Simulation summary

[HSE] Co3GaAl2 (space group P4/mmm), (110)-oriented surface, film 4.0 angstroms in thickness (remark: doubtful): net magnetization = 0.81 μB/atom
[BEEF-vdW] Ca2FeO3Br (space group P4/nmm), sheet, 2 layers (remark: not the ground state): net magnetization = 0.62 μB/atom
[vdW-DF-cx] MnPtCuAl (space group F-43m), (110) surface, 6.4 Å film: net magnetization = 1.01 μB/atom
[LDA+U+SOC] GdCd2 (space group P6/mmm), (11-20)-oriented surface, film 4.9 angstroms in thickness: net magnetization = 2.56 μB/atom
[rMS-RPBEl] LuVO3 (space group Pnma), (001) surface, 7.7 Å film: net magnetization = 0.40 μB/atom
[GGA-PBEsol] CaFeNiAs2, thin (100)-oriented layer, approximately 8 Å thick, with P on the outermost As sites: net magnetization = 0.21 μB/atom
[GGA-PBEsol] CrP4 (space group C2/c), (001)-oriented surface, film 10.6 angstroms in thickness: net magnetization = 0.11 μB/atom
[HSE06+D3(BJ)] VSe2 (space group Cmce), 2D sheet, 4L: net magnetization = 0.33 μB/atom